## KCN [C2/m]
an optimally tuned hybrid (PBE-based) results
calculated excess of the least direct gap over the band gap, by the optimally tuned hybrid: 0.01 eV
tuned share of exact exchange at short range: 40.5 %
spread of the Wannier function that it's tuned on: 4.73 Å²